DFT results

1. monoclinic Zr-Nb compound ZrNb [P21/m]: DFT-PBEsol average distance from the Zr site to its 14 nearest neighbors 3.158 Å
2. ZrNiGe2Si2 [C2]: DFT-PBEsol average distance from the Zr site to its 14 nearest neighbors 2.907 Å
3. monoclinic Zr-Nb-Mo compound ZrNbMo2 [P2/m]: DFT-PBEsol average distance from the Zr site to its 14 nearest neighbors 3.004 Å